optB88-vdW//rev-vdW-DF2 gives the reaction Ni(PF3)* → Ni* + PF3* on Ni-terminated δ-Ni2Si(100) (axes b < a < c) precovered with 15.3 Si per nm² (cell cross-section 1.05 nm^2) (remark: this method puts whole depositions too far uphill) a ΔrE for separately adsorbed species of 0.87 eV.
HSE06 gives Au on Si's site next to interstitial Li in diamond cubic Si (Fd-3m) (net spin 2 μB at charge 0 and 1 μB at charge -1) (remark: the spin is unsure; such values missed their lab check) a structural relaxation energy of the q = 0 state from the atomic positions of the q = -1 state of 0.11 eV, an electron–phonon coupling strength (Huang–Rhys factor) in charge state 0, from the geometry of charge state -1 of 6.3, a ħΩ (charge 0, 0/-1 configuration coordinate) of 17 meV, a structural relaxation energy of the q = -1 state from the atomic positions of the q = 0 state of 0.10 eV, an electron–phonon coupling strength (Huang–Rhys factor) in charge state -1, from the geometry of charge state 0 of 6.0 and a ħΩ (charge -1, 0/-1 configuration coordinate) of 18 meV.
optB88-vdW//rev-vdW-DF2 predicts that SiH3CH3* ⟶ SiH2CH3* + H* on a 10.1 nm⁻² F-precovered, Si-terminated RhSi(011) surface (MnP type, b < a < c) (cell cross-section 1.58 nm^2) (remark: the same calculation in rev-vdW-DF2 missed its lab check on clean surfaces' barriers; the layer has a lower arrangement that the search missed; the surface itself rearranges; counts from the reactant's rearranged layer; may include a further rebuilding of the surface; the barrier may be too low, as DFT didn't follow the whole path; any barrier to entering the layer is left out) has a transition-state energy relative to the gas-phase reactant of -0.61 eV.
r2SCAN-D4//ωB97X-D3(BJ) gives gaseous MnCp(CO)(SMe2) (name: carbonyl(cyclopentadienyl)(dimethyl sulfide)manganese) (remark: not checked against measurements; a ground state's spin is unsure; this method's vertical and adiabatic electronic energies are in an impossible order, so at least one is poor) an adiabatic ionization energy of 6.35 eV.
harmonic transition-state theory on r2SCAN+rVV10//rev-vdW-DF2 gives the decomposition CH3OH* → CH3* + OH* at 1.8 (EtCp) nm⁻² precoverage on Ru(10-15) (cell cross-section 1.69 nm^2) (remark: the same calculation in rev-vdW-DF2 missed its lab check on clean surfaces' barriers; any barrier to entering the layer is left out; only an estimate, as no saddle converged) a log10(reaction probability per collision from the gas) at 300 °C, site blocking by the layer ignored of -0.3.
RPBE//rev-vdW-DF2 gives the reaction Ti(CH3CH(CH3)O)4* → Ti(CH3CH(CH3)O)3* + CH3CH(CH3)O* on Si-terminated C54-TiSi2(111) precovered with 4.4 I per nm² (1.82 nm² cell) (remark: the surface itself rearranges; the layer rearranges into a higher form than its reference, and a lower one may exist; only an estimate, as no saddle converged; the reactant is unbound in this method, so this means little) a barrier height from the adsorbed reactant to the transition state of 3.08 eV.
PBE0-D3(BJ) on r2SCAN+rVV10 geometries predicts that one HF molecule in amorphous SiOₓ with x = 1.5 (modelled as Si44O66) (at one cell's bottleneck, in a ring of 8 Si and 7 O atoms, centred 1.81 Å from the nearest atom of the undisturbed glass, closest contact H to O 1.68 Å) (remark: not checked against measurements; the glass is a bond-switching model) has a permeation energy barrier ΔE_perm (top of the easiest pathway through the glass, with the free gas as zero) of 0.61 eV and an ETS − E_min for diffusion (TS: highest point of the easiest path through the glass, min: lowest-energy site) of 1.11 eV.
ωB97M-V//ωB97X-D3(BJ) predicts that the gas-phase oxygen transfer TaHCp2 + N2O → TaH(O)Cp2 + N2 (remark: this method missed its lab check on activation energies; strong spin-orbit coupling is left out; a far lower saddle may exist) has a 298 K activation enthalpy for the triplet channel measured from the separated-reactant asymptote of 30.6 kJ/mol.
r2SCAN ΔSCF on r2SCAN+rVV10 geometries predicts that an F atom (in F5W; bonded to W; F-W 1.87 Å; one of 2 alike) of reacted WF6 (split into F5W (on Ga and O) and F (on Ga)) on clean β-Ga2O3(010) surface (adsorption density 0.73 nm⁻²) (remark: its lab check passed, but had no case like this; the surface is metastable, as it has a lower form; other products may be lower) has a F 1s core-level binding energy (CLBE, from the surface's pre-adsorption vacuum level, aligned to one measured peak) of 691.11 eV.
PBEsol on HSE06 geometries gives vanadium (V, which isn't a vacancy) on Ti's site in rutile TiO2 (P42/mnm) (charge -1, spin 1, about D2h symmetry, nucleus: Ti with 6 O at 1.89 to 2.00 Å, 2.92 Å from the atom with the most spin, mean of 2 alike) (remark: hardly checked against measurements for such a metal) a ⁴⁷Ti Fermi contact term a_iso of -0.76 MHz and a ⁴⁷Ti anisotropic hyperfine coupling b (A∥ = a + 2b) of 0.00 MHz.
optB88-vdW on rev-vdW-DF2 geometries gives an ordered monolayer of the alkene C20H40 (C-H* + R-CH=CH2 → C-CH2CH2R*, R = octadecyl) on diamond(111) with complete H termination of the top C atoms, one H each (remark: this kind of calculation missed its lab check) a coverage Γ of lowest E per molecule (tested at 3.65, 4.56 and 5.21) of 4.56 molecules/nm².
r2SCAN on r2SCAN+rVV10 geometries predicts that an O atom (in C4H10AlO; bonded to C and Al; accepting an H bond from N) of the adsorbed product of the step N-H* + AlMe2(OiPr) → N-AlMe(OiPr)* + CH4 on TiN(111), with a full layer of NH in the places of the next N (coverage 1.08 per nm²) (remark: an idealized termination; the product may have lower forms) has an O Bader charge (ground state) of -1.38 e.
rev-vdW-DF2 predicts that a parallel heterobilayer of MgBr2 on SnSe2 with AbC AbC stacking (stacking sequence read from the bottom up, capital letters denote anions, lattice-matched by strain) (remark: not checked against measurements) has a VBM relative to the vacuum level above of -6.004 eV and a CBM energy referenced to the top-surface vacuum level of -5.291 eV.
RPBE//rev-vdW-DF2 gives adsorbed HCO on CoAl(110) (mixed Al/Co termination, Al(CH3) precoverage 3.3 nm⁻²) (cell cross-section 0.91 nm^2) (remark: the same calculation in rev-vdW-DF2 missed its lab check on clean surfaces) an E_f [CH4(g)/H2O(g)/H2(g) reference] of 1.64 eV and a change in adsorption energy relative to the clean surface (positive = weaker binding) of 0.04 eV.
RPBE//rev-vdW-DF2 predicts that CH2CCHCCH2* dissociation to CH2CCHCCH* and H* on NiSi(010) with mixed Ni/Si termination (indexed with b < a < c) (remark: not checked against measurements) has a ΔrE for separately adsorbed species of 0.19 eV.
RPBE ΔSCF on r2SCAN+rVV10 geometries predicts that a C atom (in C3H9Si; bonded to 3 H and Si; one of 3 alike) of the adsorbed product of the step SiMe3(NMe2) → SiMe3* + NMe2* on W(110), with half a layer of O in threefold hollows (2×1) (coverage 0.88 per nm²) (remark: its lab check passed, but had no case like this; the product may have lower forms; the hole is probably overscreened in this small cell) has an EB(C 1s) (EF = 0, calibrated to one experimental line) of 284.50 eV.